DFT results

formula; space group; system; measured; functional; remark; result
clean (100) surface of TiN; -; "reaction RuCp2 → C10H9Ru* + H* (by C-H scission, on the surface's metal atoms; RuCp2 = bis(cyclopentadienyl)ruthenium) at a full inhibitor layer of bis(dimethylamino)dimethylsilane (bound by SiMe2(NMe2)2 → SiC4H12N* + C2H6N*; 1.1 per nm²), less one molecule per cell,, A = 1.78 nm² per cell"; -; r²SCAN+rVV10; "not checked against measurements; an unconfirmed saddle"; "ΔETS (vs. separated reactants) 0.14 eV; activation barrier relative to the adsorbed state 0.99 eV; TS energy on the inhibited surface relative to that on the uninhibited surface, each at its best site -0.60 eV"
clean Ru(10-10) surface; -; reaction HfCl4 → HfCl3* + Cl*, A = 0.92 nm² per cell; -; rev-vdW-DF2//r²SCAN+rVV10; "not checked against measurements; its electronic state is in doubt; r2SCAN+rVV10's magnetism here may be an artefact"; reaction energy from the separated reactants to the adsorbed products -3.79 eV
SiO2 on Si3N4; -; "N atom (bonded to 3 Si at 1.69 to 1.75 Å; 2.7 Å from the defect's centre; 6.5 Å into the amorphous Si3N4 from the interface) at an N vacancy (charge -2; spin moment 1 μB; 4.6 Å into the amorphous Si3N4 from the interface) in a stack"; -; r²SCAN ΔSCF on HSE06 geometries; "atoms' shifts narrowly missed their lab check; one small model of the interface; the mean of any spin-split line; atoms move off their sites"; N 1s CLS vs. the same atom with the defect absent -1.03 eV
CuI surface with (110) orientation; -; surface area of 1.52 nm² per cell; -; r²SCAN+rVV10; -; "highest occupied state of the slab relative to the vacuum level -5.01 eV; conduction band minimum of the slab relative to vacuum -2.44 eV"
wurtzite GaN; P63mc; Fe on Ga's site, net spin 5 μB at charge 0 and 4 μB at charge -1; -; DD-r²SCAN; "this level is far from its measurements; such barriers missed their lab check, and real ones can be far lower"; "electron capture barrier Eb (classical, CCD, initial charge state q = 0) 0.00 eV; Marcus-theory energy barrier to electron capture, initial charge 0 0.00 eV"
the reaction Ir(CH2CHCH)* → Ir* + CH2CHCH* on Ir(211); -; -; -; harmonic transition-state theory on r²SCAN+rVV10//rev-vdW-DF2; the same calculation in rev-vdW-DF2 missed its lab check on barriers; "log10 of the forward rate constant in s⁻¹ at 200 °C 4.4; log10 of the forward rate constant in s⁻¹ at 300 °C 5.9; log10 of the forward rate constant in s⁻¹ at 400 °C 6.9; log10 of the reverse reaction rate per site in s⁻¹ at unit coverages and 300 °C 6.5"
reaction GeBr2I⁺(g) → GeBr2(g) + I⁺(g); -; -; -; ωB97M-V//ωB97X-D3(BJ); not checked against measurements; 0 K dissociation energy 3.13 eV
a-InGaZnO (In:Ga:Zn = 3:1:1); -; "In atom (with a share of the trapped electrons; neighbours O at 2.10, 2.16, 2.16, 2.18 and 2.52 Å; nearest metal Ga at 3.19 Å; 2.14 Å from the defect) at an O vacancy (charge 0; the missing O was bonded to 3 In and 1 Ga; nearest metals In at 2.1 Å, In at 2.1 Å, Ga at 2.2 Å, In at 2.4 Å and In at 2.6 Å)"; -; r2SCAN; "not checked against measurements; a learned potential made the glass; it may ionize in a larger cell; with the core hole its sign may differ"; "initial-state In 1s core-level binding energy shift relative to the In average in the defect-free film 0.23 eV; initial-state In 1s core-level shift (CLS) from the same atom's binding energy in the pristine structure 0.39 eV"
tungsten monocarbide; P-6m2, hexagonal; free-standing [2-1-10] NW (diameter 1.09 nm), wire stoichiometry W13C13, 26 atoms in the 1D unit cell; -; PBEsol on rescaled r²SCAN geometries; this method missed its lab check on elements' work functions; Φ 4.66 eV
gas-phase silyl group transfer between SiH3I and SiH4 producing Si2H6 and HI; -; -; -; PBE0-D3(BJ)//ωB97X-D3(BJ); not checked against measurements; ΔH‡(298 K) relative to separated reactants on the singlet surface 189.4 kJ/mol
Si adlayer on the Mo(321) surface; -; in-plane cell area 1.11 nm²; -; rev-vdW-DF2; -; "WF at 0.9 per nm² 4.55 eV; mean atoms-in-molecules (Bader) net charge per adsorbate at 0.9 per square nanometre -0.41 e; WF at 2.7 per nm² 4.76 eV; mean atoms-in-molecules (Bader) net charge per adsorbate at 2.7 per square nanometre -0.41 e; WF at 5.4 per nm² 4.76 eV; mean atoms-in-molecules (Bader) net charge per adsorbate at 5.4 per square nanometre -0.33 e"
Al2Sc; Fd-3m; interstitial Al; -; r²SCAN + transition-state theory with r²SCAN vibrations; "this method missed its lab check on diffusion in compounds; a lower path may exist"; log10 of the defect diffusion coefficient in cm²/s at 300 °C -3.5
ion-pair production in the gas phase (e + Zn(GeH3)Cl → GeH3⁺ + ZnCl⁻ + e); -; -; -; B2GP-PLYP-D3(BJ)//ωB97X-D3(BJ); not checked against measurements; thermochemical onset at 0 K 8.78 eV
B2 LuIr; Pm-3m; -; a = 3.33 Å (CsCl type); RPBE; -; a 3.387 Å
oxygen vacancy (V_O) in amorphous indium gallium zinc oxide with In:Ga:Zn = 10:1:1; -; model 5 (177 atoms/cell); -; DD-PBE0 + transition-state theory with r²SCAN prefactors; "a learned potential made the glass; not checked against measurements"; "activation energy for defect diffusion (charge +2, 100–400 °C) 1.17 eV; base-10 logarithm of the diffusivity prefactor D0 in cm²/s in the +2 charge state, 100–400 °C -3.1"
the reaction Al(C2H5)2F* → Al(C2H5)F* + C2H5* on Al/Ni-terminated NiAl(110); -; -; -; rev-vdW-DF2; this method missed its lab check; "energy barrier for the surface reaction from the adsorbed initial state 0.25 eV; Ea,app (from the gas-phase reactant) -1.23 eV"
pseudomorphic Nb on Ir(110); -; -; -; rev-vdW-DF2; the same calculation in r2SCAN+rVV10 missed its lab check on wetting; "energy per atom to add ML 1, referenced to strain-free bulk metal (negative if wetting) -1.06 eV; film growth energy per atom for monolayer 2, referenced to the relaxed bulk metal 0.29 eV; film growth energy per atom for monolayer 3, referenced to the relaxed bulk metal 0.14 eV; γ(1 ML/substrate) − γ(bare substrate), with μ_metal = E_bulk -1.62 J/m²; energy per atom to bury the first monolayer beneath the top substrate layer -0.49 eV"
a-SiO2 slab with 4.1 surface OH per nm²; -; "reaction O-[C4H12NSi]* + WCl5 → O-WCl4* + [C4H12NSi]Cl at a full inhibitor layer of bis(dimethylamino)dimethylsilane (bound by SiMe2(NMe2)2 + H* → SiC4H12N* + C2H7N; 2.1 per nm²), 1.45 nm² periodic slab, gas held at 10 Pa"; -; transition-state theory on rev-vdW-DF2//r²SCAN+rVV10; "not checked against measurements; one patch of a glass that a learned potential made; the slab has a lower form; with estimated vibrations"; log10 of the first-order rate constant for reaction of the adsorbed species, in s⁻¹, at 400 °C -8.8
N vacancy in a TaN(001)-electrode stack of amorphous Al2O3 holding 4.8 more O per nm²; -; at interface 1 in the electrode's terminating plane, bound to 5 Ta, defect density 8.0×10¹³ per cm²; -; PBEsol; "one site in one model; includes a wider rearrangement of the stack; only its sign was checked against measurements"; shift in electron barrier height (positive if the EWF increases) 0.16 eV
(10-11)[1-210] symmetric tilt grain boundary of hcp Zr; -; -; -; r2SCAN; -; nearest-neighbour Zr–Zr spacing (minimum) 3.00 Å
bare Rh(111) surface; -; ordered monolayer of the thiol C8H18S (R-SH → RS* + ½ H2, R = octyl), surface density 5.36 molecules per nm², 1 in each cell; -; r²SCAN+rVV10 on rev-vdW-DF2 geometries; not checked against measurements; "per-molecule reaction energy ΔEr (from the uncoated surface and gaseous reactant, ΔEr < 0 favorable) -2.58 eV; surface work function prior to functionalisation 5.25 eV"
Hf0.5Zr0.5O2:Te (Pca2₁, Te on 6.25% of cation sites); -; no applied stress, one quasirandom Hf15Zr15Te2O64 supercell, single-domain homogeneous reversal, Pbcm-mediated, O crossing from one side of the cation planes to the other; -; HSE06 on r²SCAN+rVV10 geometries; -; theoretical Eg (at the transition state) 4.59 eV
layer-ordered wurtzite GaN with Sc on 33.3% of cation sites, all in every second (0001) cation layer; -; no external stress, supercell composition Ga32Sc16N48; -; PBEsol; not checked against measurements; longitudinal sound velocity v33^D 7.17 km/s
amorphous WN; -; without spin, neighbours within 0.45 Å of the summed covalent radii; -; r2SCAN; a learned potential made the glass; "mean N-W bond length 2.11 Å; mean W-W distance 3.06 Å"